At the r²SCAN level, cubic Al (Fm3̄m, #225) shows a density of 2.82 g/cm³, an energy above competing phases of 1 meV/atom, a cohesive energy of 3.59 eV/atom and a states at Fermi level of 0.37 per eV per atom. As measured, Al (Fm-3m) has a density of 2.7 g/cm³ (cubic, 293 K) and a cohesive energy of 3.39 eV per atom (0 K). At the r2SCAN+rVV10 with HSE06 band edges level, Fm-3m Al(110) on P4mm PbTiO3(100) (remark: this method failed a lab check: a barrier's change between two metals on one substrate) shows an electron barrier of 0.361 eV and a hole barrier of 2.50 eV. According to r2SCAN+rVV10, the ferroelectric orthorhombic ZrO₂(100)/BaHBr(001) interface has a work of separation of 0.325 J/m², a shortest distance across of 2.86 Å and an interface dipole of 0.223 eV. According to r2SCAN+rVV10, the GaP(110)/SrTiN₂(001) interface, coincidence cell 2 has a work of separation of 0.422 J/m², a shortest distance across of 3.20 Å and an interface dipole of 1.21 eV. At the r2SCAN+rVV10 with HSE06 band edges level, a bilayer with PdSe₂ on top of ZrSeS shows an electron barrier from the lower sheet into the upper of 1.08 eV. At the r2SCAN+rVV10 level, the In(110)/SrS(100) interface shows a shortest distance across of 2.79 Å and an interface dipole of 1.05 eV. At the r2SCAN+rVV10 with HSE06 band edges level, a bilayer with ZrSeS on top of ZrS₂ shows an electron barrier from the lower sheet into the upper of 0.139 eV. At the r2SCAN+rVV10 level, the Sr₃P₄(010)/GeSb₂Te₄(0001) interface shows a work of separation of 0.454 J/m², a shortest distance across of 2.90 Å and an interface dipole of -1.08 eV. At the r2SCAN+rVV10 with HSE06 band edges level, a bilayer with MoSe₂ on top of ZrNI shows an electron barrier from the lower sheet into the upper of 0.401 eV. At the r2SCAN+rVV10 level, the tetragonal MoO₂(100)/KPrTe₂(101̄4) interface shows a shortest distance across of 2.28 Å and an interface dipole of 0.832 eV. According to r²SCAN, monoclinic Tc₂LaGe₂ (C2/m, #12) has a bulk modulus of 122 GPa. At the r2SCAN+rVV10 level, I-42d AgAlSe2(101) on R-3m SrCN2(01-12) shows a work of separation of 0.918 J/m², a shortest distance across of 1.89 Å and an interface dipole of 2.25 eV.